First-principles data

At the r2SCAN+D3(BJ) level, TlGa3O4Cl4 (space group Fmm2, #42) shows an electron effective mass of 0.38 electron masses.

According to LDA, NaIn2Cl3 (space group Immm, #71) has an electron effective mass of 0.42 electron masses.

According to vdW-DF3-opt2, RhAlCl6 (space group C2, #5) (remark: doubtful) has an electron effective mass of 3.49 electron masses.

At the HSE06 level, ordered Sr0.8Ba0.2S (space group I4/mmm, #139) shows an electron effective mass of 0.44 electron masses.

According to PBEsol, Na3VO8 (space group I-42m, #121) has an electron effective mass of 2.70 electron masses.

At the HSE06 level, AsSO3F (space group P2_1/m, #11) shows an electron effective mass of 0.82 electron masses.

According to optB88-vdW, RaSrSe2 (space group R-3m, #166) has an electron effective mass of 0.42 electron masses.

At the PBEsol level, Al2SiS (space group I-42d, #122) shows an electron effective mass of 0.33 electron masses.